DFT results

## bare InP(110) surface, F atom (in F5W; bonded to W; F-W 1.90 Å; one of 4 alike) of the adsorbed product of the step WF6 → WF5* + F*, surface coverage 0.68 nm⁻²
r²SCAN ΔSCF on r²SCAN+rVV10 geometries results
remark: not checked against measurements; the product may have lower forms; less sure, as electrons probably drifted into a level that the hole pulls down
chemical shift ΔE_b of the fluorine 1s binding energy relative to fluorine bonded to tungsten in WF6 vapour: -3.13 eV
final-state contribution to the F 1s core-level shift relative to F bonded to W in gas-phase WF6: -2.43 eV

## a-SiO2 with an areal fluorine density of 4.1×10¹⁴ cm⁻², ligand transfer F* + SiHCl(CH3)2 → H* + SiFCl(CH3)2, which hands H to a top Si atom (originally bonded to 3 O and 1 F), 1.45 nm^2 surface supercell
transition-state theory on RPBE//r²SCAN+rVV10 results
remark: r2SCAN+rVV10 missed its lab check on barriers; one patch of a glass that a learned potential made; the surface is metastable, as it has a lower form
log10 r (r in s⁻¹ per free site) from the gas phase at 1 Torr, 150 °C: -23.7
log10 r (r in s⁻¹ per free site) from the gas phase at 1 Torr, 250 °C: -19.1
log10 r (r in s⁻¹ per free site) from the gas phase at 1 Torr, 350 °C: -15.9

## an N dangling bond (backed by two Al and one Ga) with Se in place of the N near the interface of Si3N4 on the polar faces of Al0.25Ga0.75N, 1.0 Å into the Al0.25Ga0.75N from interface 2, the N face, (000-1), of Al0.25Ga0.75N against Si3N4
HISS results
remark: one site in one model; not checked against measurements
passivation reaction energy (negative if exothermic) exchanging atoms with trigonal Se and N2 molecules (Fermi level at mid-gap of Al0.25Ga0.75N): -0.82 eV

## CHOH(ads) on N(CH3)2-precovered Mo(110) with a N(CH3)2 areal density of 2.7 × 10^14 cm⁻², cell cross-section 1.12 nm^2
optB88-vdW//rev-vdW-DF2 results
remark: the same calculation in rev-vdW-DF2 missed its lab check on clean surfaces
energy of formation from CH4(g), H2O(g) and H2(g): 0.97 eV